Within spin-polarized r2SCAN+rVV10 on geometries relaxed without spin, a wurtzite Al0.67Sc0.33N(0001) capacitor with short-circuited Pt(111) electrodes (8 cation planes thick, ordered alloy with zigzag chains of the rarer cation, fcc Pt strained to fit the film, single domain, with 1/3 O added for each outermost cation at its top interface, polarized toward the top interface) (remark: not checked against measurements; an interface reacted; includes any change in the interface's reconstruction) is found to have an energy change from the stoichiometric interface (relative to O2 at 0 K, uncorrected) of -3.10 eV per O added.